Simulation summary

| Compound | Case | Theory | Remark | Result |
|---|---|---|---|---|
| SiH2Cl2 on hydroxylated β-Ga2O3(010) with 5.8 nm⁻² terminal and 5.8 nm⁻² bridging OH | coverage 0.73 per nm², reacted: split into SiH2Cl (on O) and Cl (on Ga), 1 Si-Cl bond opened | RPBE-D3//r2SCAN+rVV10 | not checked against measurements; other products may be lower | energy of reactive adsorption from the gas phase, negative for exothermic adsorption -1.36 eV |
| reaction VOCl2⁺(g) → VOCl⁺(g) + Cl(g) | - | ωB97M-V//ωB97X-D3(BJ) | not checked against measurements; unsure, as CCSD(T) disagrees | energy of dissociation at 0 K 2.69 eV |